crystal & space group & system & method & remark & result \\
\hline
monoclinic hafnium dioxide & - & substitutional Cr impurity at the Hf site, spin-polarized, total moment 2 μB at charge state +2 and 1 μB at charge state +1 & DD-r2SCAN & the same atoms are lower as another defect; such values missed their lab check & vertical transition energy for radiative electron capture, initial charge state +2 4.68 eV \\
3C-SiC (F-43m) with N on 3.12% of the Si sites (1.5×10²¹ cm⁻³) & - & periodic array of neutral dopants, at the undoped r2SCAN lattice, site symmetry 3m, no spin-orbit coupling & TASK on r2SCAN geometries & not checked against measurements & doped-to-undoped conduction band velocity ratio at the filling level for one electron per dopant, corrected for supercell band folding 0.91; spectral weight of the unfolded conduction band at the hypothetical E$_F$ for n = N$_{dopant}$ 79 %; nitrogen admixture in the conduction band at the level reached if each dopant gave one electron 5.7 %; projected weight of the undoped conduction band on the atom to be replaced, at the level one electron per dopant would reach 2.3 % \\
OH-terminated amorphous SiO$_2$ (4.1 OH nm⁻²) & - & band of the O-H stretch of hydrogen-bonded OH bonded to Si (the 3rd highest in wavenumber of 3 such; one mode per cell) at the reacting site after the step O-H* + SiMe2(NMe2)2 → O-SiMe(NMe2)2* + CH4, in-plane cell area of 1.5 nm² & rev-vdW-DF2 & one small patch, and a learned potential made the glass; the product may have lower forms & average bond length for the stretching mode 1.033 Å \\
reaction Ti(CH3)2(Cp)* → Ti(CH3)(Cp)* + CH3* on N/Ti-terminated TiN(100) & - & - & harmonic transition-state theory on r2SCAN+rVV10//rev-vdW-DF2 & the same calculation in rev-vdW-DF2 missed its lab check on barriers & log₁₀ of the forward rate constant k$_f$ (s⁻¹) at 200 °C 1.3; log₁₀ of the forward rate constant k$_f$ (s⁻¹) at 300 °C 3.4; log₁₀ of the forward rate constant k$_f$ (s⁻¹) at 400 °C 4.9; log10(k$_{rev}$/s⁻¹) at 300 °C, per site at unit coverages 6.4 \\
gas-phase reaction GaMe2(SiMe3) → GaMe2 + SiMe3 & - & - & a collision-limit estimate on ωB97M(2)//PBE0-D3(BJ) & not checked against measurements & common logarithm of an upper bound on the high-pressure-limit rate constant in s⁻¹ at 200 °C -14.0; common logarithm of an upper bound on the high-pressure-limit rate constant in s⁻¹ at 300 °C -8.4; common logarithm of an upper bound on the high-pressure-limit rate constant in s⁻¹ at 400 °C -4.5 \\
amorphous In-Ga-Zn oxide (In:Ga:Zn = 4:1:1) & - & O atom (bonded to 3 In and 1 Ga at 1.98 to 2.29 Å), defect-free, quenched sample 4 & DFT-r2SCAN & such values missed their lab check; a learned potential made the glass & C_Q (e²qQ/h) of ¹⁷O -1.68 MHz; asymmetry parameter of the nuclear quadrupole interaction 0.62 \\
gaseous ReI5 & - & name: rhenium pentaiodide & ωB97M-V//ωB97X-D3(BJ) & the singlet is spin-contaminated, so the true gap is probably about twice this & ΔE(triplet → singlet) excluding zero-point energy 0.31 eV \\
the gas-phase dissociative ionization e⁻ + WO2(OEt)2 → WO2(OEt) + OEt⁺ (rearranged) + 2 e⁻ & - & - & ωB97M-V//ωB97X-D3(BJ) & not checked against measurements & E$_{th}$ (thermochemical, 0 K) 10.80 eV \\
the reaction CHCHCHCHCCH* + O* → CHCCHCHCCH* + OH* on Mo(111) & - & - & RPBE//rev-vdW-DF2 & not checked against measurements & surface reaction energy ΔE, each adsorbate in its own cell -0.41 eV \\
amorphous phase of In-Ga-Zn-O with 3:1:1 cation stoichiometry & - & O atom (bonded to 3 In and 1 Zn; 3.32 Å from the defect) at an O vacancy holding one H (charge +1; as H on metal; the missing O was bonded to 2 In and 2 Zn; nearest metals Zn at 2.0 Å, In at 2.1 Å, In at 2.4 Å, Zn at 2.6 Å and Zn at 3.1 Å) & DFT-r2SCAN & such values missed their lab check; a learned potential made the glass; the sign means little, as η is near 1 & C_Q (e²qQ/h) of ¹⁷O -2.21 MHz; asymmetry parameter of the nuclear quadrupole interaction 0.94 \\
reaction IrCp(CO)2(g) + 29/2 H2O2(g) → Ir(s) + 7 CO2(g) + 17 H2O(g) & - & - & CCSD(T) with measured sublimation enthalpies & - & enthalpy of reaction at 298 K -48.96 eV \\
titanium at the Σ9 (114)[1$\bar{1}$0] symmetric tilt grain boundary in fcc copper & - & one segregated atom for every 1.08 nm² of boundary & RPBE & only its sign in r2SCAN was checked against measurements & free-surface minus interface segregation energy per solute atom (Rice-Wang, negative = embrittling), with the solute at its as-cleaved surface site 0.45 eV \\
surface reaction Al(C$_2$H$_5$)(CH$_3$)_ads → Al(C$_2$H$_5$)_ads + CH$_3$_ads on Al$_3$Ta(110), Al termination & - & - & harmonic transition-state theory on r2SCAN+rVV10//rev-vdW-DF2 & the same calculation in rev-vdW-DF2 missed its lab check on barriers; the saddle has no imaginary mode on a rigid slab & log₁₀ of the forward rate constant k$_f$ (s⁻¹) at 200 °C 7.8; log₁₀ of the forward rate constant k$_f$ (s⁻¹) at 300 °C 8.5; log₁₀ of the forward rate constant k$_f$ (s⁻¹) at 400 °C 9.0; log10(k$_{rev}$/s⁻¹) at 300 °C, per site at unit coverages 11.0 \\
GaF$_3$(01$\bar{1}$2) (5-fold-coordinated site) & - & reaction Ga* + F* + SiCl4(g) → GaCl* + SiFCl3(g) at a top Ga atom (originally bonded to 5 F), surface area of 2.01 nm² per cell & rev-vdW-DF2//r2SCAN+rVV10 & not checked against measurements; a state may be metastable & ΔE of ligand uptake -0.55 eV \\
diamond cubic elemental silicon & Fd$\bar{3}$m & pair made of substitutional B and interstitial Cr, charge 0, spin 5/2, about C3v symmetry, nucleus: Cr with 1 B at 2.25 Å and 9 Si at 2.47 to 2.79 Å, part of the defect and with the most spin & DFT-HSE06 & transition-metal guests' couplings missed their lab check; the orbital term is left out, and may be large & ⁵³Cr hyperfine tensor eigenvalue with the smallest absolute value 16.6 MHz; intermediate-magnitude principal value of the ⁵³Cr hyperfine tensor 16.6 MHz; strongest principal component of the chromium-53 hyperfine interaction 16.7 MHz; core-polarisation term in a$_{iso}$(⁵³Cr) 41.4 MHz \\
gas-phase dissociation Ta(O)Me⁺ → TaO + CH3⁺ & - & - & ωB97M-V//ωB97X-D3(BJ) & not checked against measurements & dissociation energy at 0 K 4.97 eV \\
a-InGaZnO$_4$ obtained at a quenching rate of 3 K ps⁻¹ & - & O atom (bonded to 1 In, 1 Ga and 2 Zn; 2.60 Å from the defect) at an O vacancy (charge 0; the missing O was bonded to 1 In, 1 Ga and 2 Zn; nearest metals Ga at 1.5 Å, Zn at 1.5 Å, In at 2.2 Å, Zn at 2.5 Å and Zn at 3.6 Å) & DFT-r2SCAN & not checked against measurements; a learned potential made the glass; with the core hole its sign may differ & ΔE$_B$(O 1s, initial state) with respect to the pristine-film O average 0.50 eV; defect-induced initial-state shift in the O 1s binding energy of the same atom 0.10 eV \\
the gas-phase dissociation SiMe2(OMe)2 → SiMe(OMe)2 + CH3 & - & - & ωB97M-V//ωB97X-D3(BJ) & not checked against measurements & bond strength (BDE, 0 K) 4.16 eV \\
near-interface oxygen vacancy in a-Al$_2$O$_3$/a-InGaZnO$_4$ & - & interface 2, depth 6.6 Å into a-InGaZnO$_4$, CN(Ga) = 2, CN(In) = 1, CN(Zn) = 1, Fermi energy at the a-InGaZnO$_4$ VBM, molecular O$_2$ as reference & HISS & one site in one model; includes a wider rearrangement of the stack; not converged with the cell's size; not checked against measurements & formation energy for a defect charge of +1 0.27 eV; formation energy for a defect charge of 0 3.11 eV \\
Se–Nb pair (neutral atoms, isolated) & - & lowest state found, referenced to the free atoms & scalar-relativistic Hartree-Fock & not checked against measurements & potential energy of interaction with the atoms 1.3 Å apart 50.83 eV; potential energy of interaction with the atoms 1.4 Å apart 33.29 eV; potential energy of interaction with the atoms 1.5 Å apart 21.16 eV; potential energy of interaction with the atoms 1.6 Å apart 12.93 eV; potential energy of interaction with the atoms 1.8 Å apart 3.583 eV; potential energy of interaction with the atoms 2 Å apart -0.418 eV \\
near-interface oxygen vacancy in a-ZrO$_2$/a-Al$_2$O$_3$ & - & depth 5.7 Å in a-ZrO$_2$ from interface 1, site with 3 Zr bonds, Fermi level at the a-ZrO$_2$ valence-band maximum, referenced to O$_2$ molecules & DFT-r2SCAN & one site in one model; not checked against measurements & formation energy for a defect charge of +1 2.50 eV; formation energy for a defect charge of 0 6.14 eV \\
a Si dangling bond (backed by three C) near the interface of nitrided SiO2 on the polar faces of 4H-SiC & - & 0.7 Å into the 4H-SiC from interface 1, the Si face, (0001), of 4H-SiC against nitrided SiO2, total charge 0, reaction: Si• + H2 → Si-H + H & r2SCAN + harmonic transition-state theory & one path at one site in one model; a doubtful saddle; no saddle lies above both ends; only H's modes are counted; no tunnelling; the same calculation in HSE06 missed its lab check & ratio of forward rate constants for H and D, k$_f$(H)/k$_f$(D), at 125 °C 2.7; ratio of forward rate constants for H and D, k$_f$(H)/k$_f$(D), at 400 °C 1.9 \\
reaction Rh(acac)(CO)2* + O* → Rh(CO)2* + CH3C(O)2CHC(CH3)O* on Rh(111) precovered with 5.1 O per nm² & - & 1.57 nm² cell, acac: acetylacetonate & RPBE//rev-vdW-DF2 & the barrier may be too low, as DFT didn't follow the whole path; DFT didn't follow the whole path & activation energy relative to the separately adsorbed reactants 1.80 eV \\
Si$_3$N$_4$ (trisilicon tetranitride) & - & N primary knock-on atom (PKA), β-Si$_3$N$_4$, 182-atom supercell, T = 0 K, single 17.2 eV recoil event, site not on a 3-fold axis, coordinated by 3 Si, initial velocity ≈3° from [$\bar{1}$010] and 55° from the vector to a bonded atom, N lying 4.1 Å along and 0.5 Å off the recoil line & RPBE on r2SCAN geometries & not checked against measurements & excess potential energy ΔE$_{pot}$ over the pristine lattice at the trajectory's highest-energy snapshot 13.66 eV \\
the gas-phase reaction SiCl3(NHiPr) → SiCl3 + NHiPr & - & - & a collision-limit estimate on r2SCAN-D4//PBE0-D3(BJ) & not checked against measurements & common logarithm of an upper bound on the high-pressure-limit rate constant in s⁻¹ at 200 °C -24.8; common logarithm of an upper bound on the high-pressure-limit rate constant in s⁻¹ at 300 °C -16.9; common logarithm of an upper bound on the high-pressure-limit rate constant in s⁻¹ at 400 °C -11.4 \\
O vacancy in amorphous In–Zn–O with a cation ratio In:Zn of 2:1 & - & sample average & HISS & a learned potential made the glass; not checked against measurements & migration energy for long-range transport measured from the global-minimum site, charge state +2 1.31 eV \\
slab model of the orthorhombic Pca21 ZrO$_2$ (100) surface (free-standing, 6 cation layers) & - & polar axis c, 1×2 cell, bare, doped with 1 Ti for Zr per 51 Å² cell, dopants in the middle layers & one-shot HSE06 on r2SCAN+rVV10 orbitals and geometries & not checked against measurements; includes the doped film's leaving its phase; the k-mesh can miss a band edge & IE (higher-E$_{vac}$ face) 8.32 eV; ionization energy of the surface with the lower vacuum level 8.26 eV; higher-vacuum-level-side electron affinity 3.16 eV; electron affinity relative to the lower of the film's two vacuum levels 3.10 eV; theoretical energy gap (counting any surface states) 5.16 eV \\
monoclinic (P21/c) Hf0.5Zr0.5O2 with Be on 3.12% of the cation sites and compensating vacancies on 1.56% of the O sites & - & clamped to the polar phase's (001) plane at -2% biaxial strain, in its own lowest orientation, one quasi-random Zr16Hf15BeO63 cell & r2SCAN+rVV10 & not checked against measurements & shortest edge length of the pseudo-cubic unit cell 4.937 Å; intermediate pseudocubic lattice constant 5.139 Å; longest pseudocubic lattice constant 5.337 Å \\
tetragonal PbTiO3 & P4mm & Ni on Pb's site & DFT-r2SCAN & - & nearest-neighbour distance d$_{NN}$ of Ni (neighbour: O), charge +1 1.79 Å; Ni off-site displacement, q = +1 1.34 Å; nearest-neighbour distance d$_{NN}$ of Ni (neighbour: O), charge 0 1.86 Å; Ni off-site displacement, q = 0 1.51 Å; nearest-neighbour distance d$_{NN}$ of Ni (neighbour: O), charge -1 1.97 Å; Ni off-site displacement, q = -1 1.62 Å \\
Ar–Ga pair (neutral atoms, isolated) & - & energetically lowest electronic state obtained & scalar-relativistic r2SCAN & - & HOMO eigenvalue at an interatomic distance of 1.8 Å -2.65 eV; HOMO eigenvalue at an interatomic distance of 2 Å -2.73 eV; HOMO eigenvalue at an interatomic distance of 2.2 Å -2.81 eV; HOMO eigenvalue at an interatomic distance of 2.4 Å -2.90 eV; HOMO eigenvalue at an interatomic distance of 2.6 Å -2.97 eV; HOMO eigenvalue at an interatomic distance of 2.8 Å -3.03 eV \\
clean Co(0001) & - & HfCl4 adsorbed on a full inhibitor layer of aniline (bound by aniline → C6H6N* + ½ H2; 2.0 per nm²), less one molecule per cell,, 1.47 nm² supercell, gas pressure 10 Pa & transition-state theory on rev-vdW-DF2//r2SCAN+rVV10 & not checked against measurements; with estimated vibrations & log10 of the fractional coverage of physisorbed or chemisorbed intact molecules in equilibrium with the gas at 250 °C, not counting reactions 0.0 \\
interstitial H in non-crystalline In-Zn oxide of metal ratio In:Zn = 5:1 & - & 174-atom model no. 3, E$_F$ = E$_{CBM}$, chemical potential from ½H$_2$ & HSE06 (relaxed in HSE06) & a learned potential made the glass; the activation energy is too high, to judge by measurements; corrected for the glass's own relaxation & sum of the lowest formation energy and the long-range migration barrier, charge +1 -0.43 eV \\